Simulation summary

When the LaFe2P2 (101) surface (I4/mmm, tetragonal) (outermost layer P, subsurface Fe) is calculated with DFT-r2SCAN, the shift of the outer P atoms toward the vacuum, relative to the slab midplane is -0.01 Å. We ran DFT-r2SCAN on the WRh3 (0001) surface (P6_3/mmc, hexagonal) (outermost layer WRh3, subsurface WRh3) and found that its shift of the outer W atoms toward the vacuum, relative to the slab midplane is -0.15 Å and its shift of the outer Rh atoms toward the vacuum, relative to the slab midplane is -0.02 Å. We ran DFT-r2SCAN on the rutile IrO2 (110) surface (outermost layer O, subsurface Ir2O2) and found that its shift of the outer O atoms toward the vacuum, relative to the slab midplane is -0.01 Å. We ran DFT-r2SCAN on the MnSiN2 (010) surface (Pna2_1, orthorhombic) (outermost layer N, subsurface MnSi) and found that its shift of the outer N atoms toward the vacuum, relative to the slab midplane is -0.02 Å. We ran DFT-r2SCAN on the Ca3BN3 (210) surface (P4/mmm, tetragonal) (outermost layer half a plane of Ca2N, subsurface CaBN2) and found that its shift of the outer Ca atoms toward the vacuum, relative to the slab midplane is 0.03 Å and its shift of the outer N atoms toward the vacuum, relative to the slab midplane is -0.13 Å. We ran DFT-r2SCAN on the (0001) surface plane of akimotoite (MgSiO3) (outermost layer Mg, subsurface 3 O) and found that its shift of the outer Mg atoms toward the vacuum, relative to the slab midplane is -0.45 Å. When the (110) surface of Sr2CrNbO6 (Fm-3m) (ending in half a plane of O over Sr2CrNbO2) is calculated with r2SCAN+U, the shift of the outer O atoms toward the vacuum, relative to the slab midplane is -0.33 Å. We ran r2SCAN+U on the (001) surface of Cs3MnO3 (P-1) (ending in O over Cs) (remark: The ionisation energy lies outside the usual range, so it may be wrong) and found that its shift of the outer O atoms toward the vacuum, relative to the slab midplane is -0.11 Å. When the Sn2P2Se6 (010) surface (P2_1/c, monoclinic) (outermost layer Se, subsurface half a plane of Se and Sn) is calculated with r2SCAN+rVV10, the shift of the outer Se atoms toward the vacuum, relative to the slab midplane is 0.00 Å. We ran DFT-r2SCAN on the Hf2GaSb3 (100) surface (P-4m2, tetragonal) (outermost layer half a plane of HfGaSb, subsurface HfSb2) and found that its shift of the outer Hf atoms toward the vacuum, relative to the slab midplane is -0.44 Å, its shift of the outer Ga atoms toward the vacuum, relative to the slab midplane is -0.10 Å and its shift of the outer Sb atoms toward the vacuum, relative to the slab midplane is 0.25 Å. When the (131) surface of PbS (Cmcm) (ending in Pb over S) is calculated with r2SCAN+rVV10, the shift of the outer Pb atoms toward the vacuum, relative to the slab midplane is -0.14 Å. We ran DFT-r2SCAN on the ScNi5 (10-11) surface (P6/mmm, hexagonal) (outermost layer half a plane of Ni, subsurface Ni and ScNi2) and found that its shift of the outer Ni atoms toward the vacuum, relative to the slab midplane is -0.06 Å. We ran DFT-r2SCAN on the ZnTi6N4 (010) surface (Cmcm, orthorhombic) (outermost layer 2 Ti, subsurface Zn) and found that its shift of the outer Ti atoms toward the vacuum, relative to the slab midplane is -0.22 Å. When the (100) surface of ZrPtGe (Pnma) (ending in Zr over Pt) is calculated with DFT-r2SCAN, the shift of the outer Zr atoms toward the vacuum, relative to the slab midplane is -0.30 Å. When the GeSb2Te4 (010) surface (Pbam, orthorhombic) (outermost layer Te, subsurface Sb) is calculated with r2SCAN+rVV10, the shift of the outer Te atoms toward the vacuum, relative to the slab midplane is 0.01 Å. We ran DFT-r2SCAN on the (100) surface plane of vlodavetsite (Ca2Al(SO4)2ClF2·4H2O) (outermost layer 2 H (out of O2H2), subsurface O, 2 O (out of O2H2) and 2 H) and found that its shift of the outer H atoms toward the vacuum, relative to the slab midplane is -0.77 Å.